DFT-r2SCAN run on MgZnSe₄C₄N₄ (P1) finished: volume = 23 Å³ per atom
DFT-r2SCAN run on PdAlGe (F-43m) finished: width of the hyperbolic range of photon energy = 0.00 eV, chroma C* = 13, lightness L* = 69, redness a* = 10, yellowness b* = -9, least plasma energy over polarisations = 7.08 eV
DFT-HSE06 run on YOBr₃ (Cmc2₁) finished: calculated least direct gap = 2.31 eV
r2SCAN+rVV10 run on Zn₃PI₃ (P3₁) finished: volume = 29 Å³ per atom
DFT-r2SCAN run on BeNbSi (P4/nmm) finished: net moment = 0.0 μB per atom
DFT-PBEsol run on MoScSi (P4/nmm) finished: net moment = 0.0 μB per atom
DD-r2SCANH with spin-orbit coupling run on LiI·H₂O (Pmma) finished: calculated band gap = 5.9 eV
DFT-HSE06 run on NaK₃P₂O₆F₂ (P-3m1) finished: electronic permittivity = 2.11, lowest optical vibration at Γ = 42 cm⁻¹, highest vibration at Γ, with the longitudinal shift = 1238 cm⁻¹
Boltzmann equation in PET-MAD, on a structure that the potential relaxed and DFT didn't run on HfGa₂PtSe₆ (P3m1), temperature: 300 finished: share of the lattice thermal conductivity that is tunnelling between modes at 300 K by the Boltzmann equation in a learned potential = 1 %, share of the heat-carrying phonons' scattering that is by four-phonon collisions at 300 K by the Boltzmann equation in a learned potential = 6 %, free path beyond which half of the heat is carried at 300 K by the Boltzmann equation in a learned potential = 67.1 nm
r2SCAN+rVV10 run on AlNa₃F₆ (Ia-3d), NSP calculation finished: calculated band gap = 6.9 eV
PBEsol, Reuss's bound at 300 K run on Sn₂YLu₃C₂ (P3m1) finished: Reuss bulk modulus at 300 K by PBEsol = 85.7 GPa
DD-r2SCANH with spin-orbit coupling run on YLuS₃ (Imm2) finished: excess of the least direct gap over the band gap by DD-r2SCANH = 0.44 eV